{"compound": "Mn2Co2NiRhGa2", "space_group": "P-4m2", "method": "r2SCAN", "ratio of absorption cross-section to particle volume for a small sphere suspended in water at wavelengths of 400 to 700 nm [μm²/μm³]": 12, "ratio of absorption cross-section to particle volume for a small sphere suspended in water at wavelengths of 700 to 1350 nm [μm²/μm³]": 6.4}
{"compound": "Mn2CuAl", "space_group": "P4mm", "method": "r2SCAN", "ratio of absorption cross-section to particle volume for a small sphere suspended in water at wavelengths of 400 to 700 nm [μm²/μm³]": 16, "ratio of absorption cross-section to particle volume for a small sphere suspended in water at wavelengths of 700 to 1350 nm [μm²/μm³]": 5.9}
{"compound": "tetragonal HfPd₄Pt₄ intermetallic", "space_group": "I4/mmm, No. 139", "method": "r2SCAN", "ratio of absorption cross-section to particle volume for a small sphere suspended in water at wavelengths of 400 to 700 nm [μm²/μm³]": 14, "ratio of absorption cross-section to particle volume for a small sphere suspended in water at wavelengths of 700 to 1350 nm [μm²/μm³]": 4.3}
{"compound": "tetragonal barium calcium palladium germanide Ba₂CaPd₄Ge₃", "space_group": "P4̄m2, No. 115", "method": "r2SCAN", "ratio of absorption cross-section to particle volume for a small sphere suspended in water at wavelengths of 400 to 700 nm [μm²/μm³]": 23, "ratio of absorption cross-section to particle volume for a small sphere suspended in water at wavelengths of 700 to 1350 nm [μm²/μm³]": 8.7}
{"compound": "cubic praseodymium osmium arsenide PrOs₄As₁₂", "space_group": "Im3̄, No. 204", "method": "r2SCAN", "ratio of absorption cross-section to particle volume for a small sphere suspended in water at wavelengths of 400 to 700 nm [μm²/μm³]": 6.3, "ratio of absorption cross-section to particle volume for a small sphere suspended in water at wavelengths of 700 to 1350 nm [μm²/μm³]": 1.9}
{"compound": "orthorhombic barium strontium gold germanide BaSrAuGe₃", "space_group": "Fmmm, No. 69", "method": "r2SCAN", "ratio of absorption cross-section to particle volume for a small sphere suspended in water at wavelengths of 400 to 700 nm [μm²/μm³]": 13, "ratio of absorption cross-section to particle volume for a small sphere suspended in water at wavelengths of 700 to 1350 nm [μm²/μm³]": 6.2}
{"compound": "tetragonal Ba₂Pt₄Ga₃Al intermetallic", "space_group": "P4̄m2, No. 115", "method": "r2SCAN", "ratio of absorption cross-section to particle volume for a small sphere suspended in water at wavelengths of 400 to 700 nm [μm²/μm³]": 27, "ratio of absorption cross-section to particle volume for a small sphere suspended in water at wavelengths of 700 to 1350 nm [μm²/μm³]": 5.5}
{"compound": "Ti3TcZn2", "space_group": "P4/mmm", "method": "r2SCAN", "ratio of absorption cross-section to particle volume for a small sphere suspended in water at wavelengths of 400 to 700 nm [μm²/μm³]": 10, "ratio of absorption cross-section to particle volume for a small sphere suspended in water at wavelengths of 700 to 1350 nm [μm²/μm³]": 4.4}
{"compound": "monoclinic Pd₈SbTe₂", "space_group": "C2/m, No. 12", "method": "r2SCAN", "ratio of absorption cross-section to particle volume for a small sphere suspended in water at wavelengths of 400 to 700 nm [μm²/μm³]": 19, "ratio of absorption cross-section to particle volume for a small sphere suspended in water at wavelengths of 700 to 1350 nm [μm²/μm³]": 5.4}
{"compound": "Ta3Ru4Ge", "space_group": "Pmmm", "method": "r2SCAN", "ratio of absorption cross-section to particle volume for a small sphere suspended in water at wavelengths of 400 to 700 nm [μm²/μm³]": 7.3, "ratio of absorption cross-section to particle volume for a small sphere suspended in water at wavelengths of 700 to 1350 nm [μm²/μm³]": 4.6}
{"compound": "tetragonal terbium osmium silicide TbOs₂Si₂", "space_group": "I4/mmm, No. 139", "method": "r2SCAN", "ratio of absorption cross-section to particle volume for a small sphere suspended in water at wavelengths of 400 to 700 nm [μm²/μm³]": 18, "ratio of absorption cross-section to particle volume for a small sphere suspended in water at wavelengths of 700 to 1350 nm [μm²/μm³]": 8.6}
{"compound": "orthorhombic Ag₂Au₆Ga intermetallic", "space_group": "Immm, No. 71", "method": "r2SCAN", "ratio of absorption cross-section to particle volume for a small sphere suspended in water at wavelengths of 400 to 700 nm [μm²/μm³]": 25, "ratio of absorption cross-section to particle volume for a small sphere suspended in water at wavelengths of 700 to 1350 nm [μm²/μm³]": 3.2}
{"compound": "AgZn5Al4", "space_group": "C2/m", "method": "r2SCAN", "ratio of absorption cross-section to particle volume for a small sphere suspended in water at wavelengths of 400 to 700 nm [μm²/μm³]": 6.8, "ratio of absorption cross-section to particle volume for a small sphere suspended in water at wavelengths of 700 to 1350 nm [μm²/μm³]": 1.1}
{"compound": "hexagonal Sc₂PtAl₃ intermetallic", "space_group": "P6₃/mmc, No. 194", "method": "r2SCAN", "ratio of absorption cross-section to particle volume for a small sphere suspended in water at wavelengths of 400 to 700 nm [μm²/μm³]": 17, "ratio of absorption cross-section to particle volume for a small sphere suspended in water at wavelengths of 700 to 1350 nm [μm²/μm³]": 5.3}
{"compound": "hexagonal hafnium gold antimonide Hf₆AuSb₂", "space_group": "P6̄2m, No. 189", "method": "r2SCAN", "ratio of absorption cross-section to particle volume for a small sphere suspended in water at wavelengths of 400 to 700 nm [μm²/μm³]": 15, "ratio of absorption cross-section to particle volume for a small sphere suspended in water at wavelengths of 700 to 1350 nm [μm²/μm³]": 4.3}
{"compound": "Ag5Al", "space_group": "P2/m", "method": "r2SCAN", "ratio of absorption cross-section to particle volume for a small sphere suspended in water at wavelengths of 400 to 700 nm [μm²/μm³]": 22, "ratio of absorption cross-section to particle volume for a small sphere suspended in water at wavelengths of 700 to 1350 nm [μm²/μm³]": 1.9}
{"compound": "monoclinic strontium platinum zinc nitride Sr₂PtZnN", "space_group": "P2₁/m, No. 11", "method": "r2SCAN", "ratio of absorption cross-section to particle volume for a small sphere suspended in water at wavelengths of 400 to 700 nm [μm²/μm³]": 16, "ratio of absorption cross-section to particle volume for a small sphere suspended in water at wavelengths of 700 to 1350 nm [μm²/μm³]": 8.7}
{"compound": "monoclinic palladium iridium selenide Pd₂IrSe₆", "space_group": "C2/m, No. 12", "method": "r²SCAN+rVV10", "ratio of absorption cross-section to particle volume for a small sphere suspended in water at wavelengths of 400 to 700 nm [μm²/μm³]": 17, "ratio of absorption cross-section to particle volume for a small sphere suspended in water at wavelengths of 700 to 1350 nm [μm²/μm³]": 4.4}
{"compound": "Nb5Pd2", "space_group": "I4/mmm", "method": "r2SCAN", "ratio of absorption cross-section to particle volume for a small sphere suspended in water at wavelengths of 400 to 700 nm [μm²/μm³]": 11, "ratio of absorption cross-section to particle volume for a small sphere suspended in water at wavelengths of 700 to 1350 nm [μm²/μm³]": 4.3}
{"compound": "Rh2FeAl", "space_group": "P4/mmm", "method": "r2SCAN", "ratio of absorption cross-section to particle volume for a small sphere suspended in water at wavelengths of 400 to 700 nm [μm²/μm³]": 10, "ratio of absorption cross-section to particle volume for a small sphere suspended in water at wavelengths of 700 to 1350 nm [μm²/μm³]": 5.3}
{"compound": "hexagonal Hf₃Ni₂PdAl₃ intermetallic", "space_group": "P6̄2m, No. 189", "method": "r2SCAN", "ratio of absorption cross-section to particle volume for a small sphere suspended in water at wavelengths of 400 to 700 nm [μm²/μm³]": 12, "ratio of absorption cross-section to particle volume for a small sphere suspended in water at wavelengths of 700 to 1350 nm [μm²/μm³]": 4.0}
{"compound": "hexagonal Mg₅Pd₃Zn intermetallic", "space_group": "P6₃/mcm, No. 193", "method": "r2SCAN", "ratio of absorption cross-section to particle volume for a small sphere suspended in water at wavelengths of 400 to 700 nm [μm²/μm³]": 22, "ratio of absorption cross-section to particle volume for a small sphere suspended in water at wavelengths of 700 to 1350 nm [μm²/μm³]": 2.5}
{"compound": "cubic MoCo₂Zn intermetallic", "space_group": "Fm3̄m, No. 225", "method": "r2SCAN", "ratio of absorption cross-section to particle volume for a small sphere suspended in water at wavelengths of 400 to 700 nm [μm²/μm³]": 6.8, "ratio of absorption cross-section to particle volume for a small sphere suspended in water at wavelengths of 700 to 1350 nm [μm²/μm³]": 1.5}
{"compound": "monoclinic Pd₈SbSe₂", "space_group": "C2/m, No. 12", "method": "r2SCAN", "ratio of absorption cross-section to particle volume for a small sphere suspended in water at wavelengths of 400 to 700 nm [μm²/μm³]": 19, "ratio of absorption cross-section to particle volume for a small sphere suspended in water at wavelengths of 700 to 1350 nm [μm²/μm³]": 4.2}
{"compound": "tetragonal PrNi₂Bi₂ intermetallic", "space_group": "P4/nmm, No. 129", "method": "r2SCAN", "ratio of absorption cross-section to particle volume for a small sphere suspended in water at wavelengths of 400 to 700 nm [μm²/μm³]": 17, "ratio of absorption cross-section to particle volume for a small sphere suspended in water at wavelengths of 700 to 1350 nm [μm²/μm³]": 6.4}
{"compound": "Mg2Rh2IrZn5", "space_group": "P4/mbm", "method": "r2SCAN", "ratio of absorption cross-section to particle volume for a small sphere suspended in water at wavelengths of 400 to 700 nm [μm²/μm³]": 16, "ratio of absorption cross-section to particle volume for a small sphere suspended in water at wavelengths of 700 to 1350 nm [μm²/μm³]": 8.1}
{"compound": "tetragonal barium iridium silicide BaIr₄Si₄", "space_group": "I4/m, No. 87", "method": "r2SCAN", "ratio of absorption cross-section to particle volume for a small sphere suspended in water at wavelengths of 400 to 700 nm [μm²/μm³]": 16, "ratio of absorption cross-section to particle volume for a small sphere suspended in water at wavelengths of 700 to 1350 nm [μm²/μm³]": 4.4}
{"compound": "Pd7Cu3", "space_group": "C2/m", "method": "r2SCAN", "ratio of absorption cross-section to particle volume for a small sphere suspended in water at wavelengths of 400 to 700 nm [μm²/μm³]": 17, "ratio of absorption cross-section to particle volume for a small sphere suspended in water at wavelengths of 700 to 1350 nm [μm²/μm³]": 3.5}
{"compound": "orthorhombic SrAuInGa₂ intermetallic", "space_group": "Imm2, No. 44", "method": "r2SCAN", "ratio of absorption cross-section to particle volume for a small sphere suspended in water at wavelengths of 400 to 700 nm [μm²/μm³]": 15, "ratio of absorption cross-section to particle volume for a small sphere suspended in water at wavelengths of 700 to 1350 nm [μm²/μm³]": 5.8}
{"compound": "rhombohedral Zr₂Be₁₇ intermetallic", "space_group": "R3̄m, No. 166", "method": "r2SCAN", "ratio of absorption cross-section to particle volume for a small sphere suspended in water at wavelengths of 400 to 700 nm [μm²/μm³]": 14, "ratio of absorption cross-section to particle volume for a small sphere suspended in water at wavelengths of 700 to 1350 nm [μm²/μm³]": 5.7}
{"compound": "tetragonal Sc₂Ga₂Sn intermetallic", "space_group": "P4/mbm, No. 127", "method": "r2SCAN", "ratio of absorption cross-section to particle volume for a small sphere suspended in water at wavelengths of 400 to 700 nm [μm²/μm³]": 13, "ratio of absorption cross-section to particle volume for a small sphere suspended in water at wavelengths of 700 to 1350 nm [μm²/μm³]": 4.8}
{"compound": "orthorhombic Y₄Cu₃Au intermetallic", "space_group": "Pmm2, No. 25", "method": "r2SCAN", "ratio of absorption cross-section to particle volume for a small sphere suspended in water at wavelengths of 400 to 700 nm [μm²/μm³]": 29, "ratio of absorption cross-section to particle volume for a small sphere suspended in water at wavelengths of 700 to 1350 nm [μm²/μm³]": 5.8}